First-principles data

The C–C complex (C(N)–C(B)) in c-boron nitride (charge +1, spin 1/2, about Cs symmetry, nucleus: B with 3 N at 1.55 to 1.59 Å and 1 C at 1.60 Å, 1.6 Å from the atom with the most spin, mean of 2 alike) was studied in DFT-HSE06, where its C_Q(¹¹B) equals -0.89 MHz, its η_Q equals 0.52, its net spin within the atom's Voronoi cell equals 0.012 electrons, its l = 0 projected spin population in the atom's PAW sphere equals -0.001 electrons and its PAW-sphere p spin population of the atom equals 0.006 electrons.